Computed values

r²SCAN+U+rVV10 run on KMnInCl4 (P21/m) finished: volume = 28.8 Å³/atom
r2SCAN meta-GGA run on CuPd12Pt3 (P4/mmm, tetragonal) finished: volume = 14.8 Å³/atom
r2SCAN meta-GGA run on Ba2Ge3Zn (Fmmm, orthorhombic) finished: volume = 27.4 Å³/atom
r²SCAN+rVV10 run on CaLaSe2 (I4_1/amd, tetragonal) finished: volume = 27.0 Å³/atom
r2SCAN meta-GGA run on Mg3ScSn4Sr2 (P-4m2, tetragonal) finished: volume = 28.5 Å³/atom
r2SCAN meta-GGA run on Ge2HfNbSb2 (P4mm, tetragonal) finished: volume = 19.9 Å³/atom
r2SCAN meta-GGA run on Ba3IrK3O8 (R-3m, rhombohedral) finished: volume = 20.0 Å³/atom
r2SCAN meta-GGA run on Sb4W5 (I4/m, tetragonal) finished: volume = 19.9 Å³/atom
r²SCAN+rVV10 run on Cl4HgU (C2/c, monoclinic) finished: volume = 33.1 Å³/atom
r2SCAN meta-GGA run on Ti5Fe4Al (P4/mmm) finished: volume = 14.0 Å³/atom
r²SCAN+U run on F3O2V2 (Cc, monoclinic) finished: volume = 11.6 Å³/atom
r²SCAN+rVV10 run on Ba6Br2HN3 (P-3m1, trigonal) finished: volume = 27.0 Å³/atom